Simulation summary

[r2SCAN] Rb3LuV2O8 (P-3m1): hole mass (in the ab plane) = 8.1 m_e, hole mass (along c) = 4.0 m_e
[r2SCAN+rVV10] C11H16NO5P (#4): formation energy = -0.49 eV per atom
[r2SCAN+rVV10] FrNaS (#129): electron mass (in the ab plane) = 0.25 m_e, electron mass (along c) = 0.26 m_e
[r2SCAN] ScCoRh2Ga4 (R-3m): plasma frequency = 3.21 eV, rms Fermi velocity = 3.86 ×10⁵ m/s, resistivity times mean free path = 20.0 ×10⁻¹⁶ Ω m², lowest plasma frequency = 1.66 eV, highest plasma frequency = 3.76 eV, resistivity times mean free path along best axis = 14.9 ×10⁻¹⁶ Ω m²
[r2SCAN+rVV10] Tl4TmBi3S8 (#166): nearest neighbours (Tm–S) = 2.73 Å, nearest neighbours (Bi–S) = 2.83 Å, nearest neighbours (Tl–S) = 3.15 Å
[r2SCAN] Li2AgPaS4 (#10): mean electron effective mass = 8.20 electron masses
[r2SCAN] TiRuO4 (Cmmm): elastic constant (C11) = 524 GPa, elastic constant (C12) = 34.3 GPa, elastic constant (C13) = 162 GPa, elastic constant (C22) = 471 GPa, elastic constant (C23) = 208 GPa, elastic constant (C33) = 495 GPa
[r2SCAN] Ta2WMo (P4/mmm): interband ε2 (0.5 eV) = 40, interband ε2 (0.75 eV) = 29, interband ε2 (1 eV) = 25, interband ε2 (1.25 eV) = 25, interband ε2 (1.5 eV) = 25, interband ε2 (2 eV) = 15
[r2SCAN+rVV10] Rb2FeTe2 (#72): sizes of spin moments (with spin-orbit coupling, Fe) = 3.38 μB
[HSE06] Tl2ThBr4Cl2 (#12): calculated band gap = 4.36 eV
[r2SCAN with spin–orbit coupling] CsRb2AlS3 (C2/m): r2SCAN gap with the coupling = 3.37 eV
[r2SCAN+U] La2ScVO6 (#14): mean spins with what they induce (V) = 2 μB
[r2SCAN] Nb2MnRu3 (#194): field gradient Vzz (Nb) = -0.96 ×10²¹ V/m², field gradient's asymmetry (Nb) = 0.09, quadrupole coupling size (Nb) = 7.45 MHz, highest NQR line (Nb) = 1.24 MHz, field gradient Vzz (Mn) = -3.19 ×10²¹ V/m², field gradient's asymmetry (Mn) = 0.05
[r2SCAN] Ti2VNi9 (P4/mmm): electrons per atom (filled shells, Ti 3d) = 3.0, band centre from the Fermi level (filled shells, Ti 3d) = -3.27 eV, electrons per atom (filled shells, V 3d) = 3.9, band centre from the Fermi level (filled shells, V 3d) = -2.71 eV, electrons per atom (filled shells, Ni 3d) = 8.8, band centre from the Fermi level (filled shells, Ni 3d) = -2.58 eV
[r2SCAN+U] AlVF5 (#71): bulk over shear modulus = 2.51, longitudinal sound speed = 7.05 km/s, transverse sound speed = 3.60 km/s, mean sound speed = 4.03 km/s, Debye temperature = 525 K, minimum lattice thermal conductivity = 1.5 W/(m K)
[r2SCAN] NaSc3(H2PO3)6(HPO3)2 (P-1): hole mass (along [101]) = 12 m_e
[r2SCAN+rVV10 shifted to the HSE06 gap] K4AuI3 (#65): refractive index at long wavelengths = 1.84, electronic permittivity = 3.37, refractive index at 589 nm = 1.91, birefringence at long wavelengths = 0.005, birefringence at 589 nm = 0.012, Abbe number = 15
[r2SCAN+rVV10 shifted to the HSE06 gap] BaP2 (#14): refractive index at long wavelengths = 3.06, electronic permittivity = 9.35, refractive index at 589 nm = 3.65, birefringence at long wavelengths = 0.434, birefringence at 589 nm = 0.476, onset of direct absorption at 1 per μm = 1.51 eV
[r2SCAN+rVV10] bismuth antimonide (#10): nearest neighbours (Sb–Sb) = 2.89 Å, nearest neighbours (Bi–Sb) = 3.00 Å
[r2SCAN] Zr2CuBi3 (P-4m2): shear modulus = 40.7 GPa, Young's modulus = 105 GPa, Poisson ratio = 0.29, density = 10.1 g/cm³, hydrostatic bulk modulus = 84.9 GPa, universal anisotropy index = 0.57
[r2SCAN] BiRhTe (#198): distance to the next valence band = 0.42 eV
[r2SCAN] BaGdO3 (Imma): site moments (Gd) = 6.64 μB
[r2SCAN] Zn4Ta2O9 (#165): mean electron effective mass = 0.57 electron masses
[r2SCAN] ordered Ta0.5Nb0.5Ir (#123): mean interband ε2 from 800 to 2500 nm = 15
[r2SCAN] Ag2Au2Al (#36): reflectance (450 nm) = 66 %, reflectance (550 nm) = 70 %, reflectance (633 nm) = 74 %, reflectance (650 nm) = 75 %
[r2SCAN] LaAg2Si2 (#129): interband ε2 (0.5 eV) = 54, interband ε2 (0.75 eV) = 44, interband ε2 (1 eV) = 25, interband ε2 (1.25 eV) = 17, interband ε2 (1.5 eV) = 15, interband ε2 (2 eV) = 21
[r2SCAN] Ta2Co2GaSb (#122): electron density of states mass = 2.1 m_e, effective density of conduction states at 300 K = 7.7e+19 per cm³, distance to the next conduction band = 0.00 eV, hole mass = 1.0 m_e, hole density of states mass = 1.8 m_e, effective density of valence states at 300 K = 6.1e+19 per cm³
[r2SCAN+U] SrLa2Fe2O7 (#107): hole mass (in the ab plane) = 0.62 m_e
[r2SCAN] CaNi5As2 (#71): log moment slope with log volume = 4.63, hydrostatic bulk modulus = 135 GPa
[r2SCAN+rVV10] Ag2InCl5 (#8): nearest neighbours (In–Cl) = 2.46 Å, nearest neighbours (Ag–Cl) = 2.61 Å
[r2SCAN] NiCu8 (#139) (remark: metallic, and in good metals electrons carry most of the heat): bulk over shear modulus = 2.73, longitudinal sound speed = 5.25 km/s, transverse sound speed = 2.60 km/s, mean sound speed = 2.92 km/s, Debye temperature = 388 K, minimum lattice thermal conductivity = 1.2 W/(m K)
[r2SCAN+U] K2TlUBr6 (#12): mean Bader basin volume (K) = 24.0 Å³, mean Bader basin volume (Tl) = 33.3 Å³, mean Bader basin volume (U) = 22.9 Å³, mean Bader basin volume (Br) = 45.3 Å³